Computed values

Q: What does r2SCAN give for Y2Pa3C7 in I4/mmm?
A: The misfit strain for the best symmetry-preserving match to diamond(001) is 1.1 %, the smallest supercell area lattice-matched to diamond(001) within 2% is 13 Å², the misfit strain ε on the diamond(001) substrate (optimal simple match with symmetry preserved) is 1.1 % and the epitaxial strain on diamond(001) (best simple lattice match) is 1.1 %.

Q: What does r2SCAN give for PaHfN2 in P4/mmm?
A: The misfit strain for the best symmetry-preserving match to diamond(001) is 5.5 %, the smallest supercell area lattice-matched to diamond(001) within 2% is 57 Å², the misfit strain ε on the diamond(001) substrate (optimal simple match with symmetry preserved) is 5.5 % and the epitaxial strain on diamond(001) (best simple lattice match) is 5.5 %.

Q: What does r2SCAN give for Th2Zr2Ir in I4/mmm?
A: The misfit strain for the best symmetry-preserving match to diamond(001) is 5.8 %, the smallest supercell area lattice-matched to diamond(001) within 2% is 57 Å², the misfit strain ε on the diamond(001) substrate (optimal simple match with symmetry preserved) is 5.8 % and the epitaxial strain on diamond(001) (best simple lattice match) is 5.8 %.

Task: estimate the r2SCAN result for Y3C5 in P4/mmm.
Answer: misfit strain for the best symmetry-preserving match to diamond(001) 1.6 %, smallest supercell area lattice-matched to diamond(001) within 2% 13 Å², misfit strain ε on the diamond(001) substrate (optimal simple match with symmetry preserved) 1.6 % and epitaxial strain on diamond(001) (best simple lattice match) 1.6 %